DFT results

tantalum monoxide (space group R-3m); DFT (r2SCAN); lattice constant a 2.803 Å; lattice constant c 9.688 Å; density 14.88 g/cm³; mean distance to the nearest neighbour 2.286 Å; shortest distance from Ta to its first shell of neighbours 2.286 Å; longest distance from Ta to its first shell of neighbours 2.286 Å
ordered In0.8Ga0.2Sb (space group Imm2), -2.4% (001) biaxial strain; PET-OMAD-S (machine-learned potential) (remark: without LO-TO splitting); highest zone-center phonon frequency 206 cm⁻¹
HIOTh (space group R-3m); rVV10 (remark: without LO-TO splitting); highest zone-center phonon frequency 1191 cm⁻¹
Ag3Hf2Pd (space group P4mm); r2SCAN+D3(BJ)+SOC; density of states within about 0.2 eV of the Fermi level 0.440 states/eV per atom
CsF6GeLi (space group P312); hybrid DFT (HSE06) (remark: without LO-TO splitting); highest zone-center phonon frequency 614 cm⁻¹
Pt5Pb (space group Cmmm), on the lattice of Pt5Ga; DFT (r2SCAN); mean distance to the nearest neighbour 2.741 Å; mean distance from the Pb site to its 12 nearest neighbours 2.782 Å
AlNbO4 (space group Cmmm); G0W0+BSE; binding energy of the lowest direct exciton 0.565 eV; refractive index at 589 nm with excitons 2.239
AlMg5Pd (space group P4/mmm); hybrid DFT (HSE06); density of states within about 0.2 eV of the Fermi level 0.293 states/eV per atom
Al2O6SiZn (space group R3); DFT-PBEsol; static dielectric constant 12.3
Co4HfNbSi4 (space group Cmmm); DFT-PBEsol; lowest optical phonon at the zone centre (negative if imaginary) 115.4 cm⁻¹; electron-phonon coupling constant λ 0.209; electrons' mean free path at 300 K 9.557 nm
Al4As3BNP (space group Cm); r2SCAN+SOC; formation energy -0.32 eV per atom
ordered Hg0.5Zn0.5S0.5Se0.5 (space group P3m1); DFT-PBEsol; theoretical band gap 0.00 eV
AlBi2CrO6 (space group R3), in the unit cell of Bi2CrGaO6; DFT-PBEsol; net magnetic moment 0.30 μB per atom
Al3CuNi2 (space group P-3m1), in the unit cell of Pd2CuAl3; DFT (LDA); density of states within about 0.2 eV of the Fermi level 0.282 states/eV per atom
methane (space group C2/c), at 8 GPa; HSE06+D3; theoretical band gap 9.93 eV
B4CaNb (space group P6/mmm); r2SCAN+rVV10; theoretical band gap 0.00 eV